Calculated properties

## (2×1) reconstruction of clean Si(001), band of the twist of SiH2 bonded to C and Si (mixed with the antisymmetric Si-C stretch of C bonded to four Si; one mode per cell) at the reacting site after the step Si2H6(g) → Si2H5* + H* (at the two atoms of one dimer (bare Si and bare C)), 2.4 nm² surface cell
r2SCAN+rVV10 results
remark: not checked against measurements; the product may have lower forms
infrared intensity (per cell, field normal to the surface): 0.9 km/mol